First-principles data

## LiCaN in Pnma, #62
r2SCANh results
computed band gap: 2.50 eV

## cubic Ag2O in Pn-3m, #224
hybrid DFT (HSE06) results
computed band gap: 1.14 eV
observed: band gap = 1.2 eV

## Hg5W3S6 in P31m, #157
hybrid DFT (HSE06) results
computed band gap: 0.00 eV

## CsCoFeSe3 in Ama2, #40
r2SCAN+rVV10 results
computed band gap: 0.53 eV